Computed values

With PBE, we obtain for a two-dimensional crystal of PtSe<sub>2</sub> (bilayer, one layer rotated by 180°, Se over deeper-lying Se) (remark: doubtful) an ionization potential of 4.83 eV. With HSEsol, we obtain for a two-dimensional crystal of MgCl<sub>2</sub> (parallel bilayer, Cl-on-Cl stacking) an ionization potential of 9.23 eV. With revPBE+D3(BJ), we obtain for a sheet of BiSbSe2Te an ionization potential of 5.43 eV. With SCAN, we obtain for a two-dimensional crystal of GeC (parallel bilayer, C-on-C stacking) an ionization potential of 4.87 eV.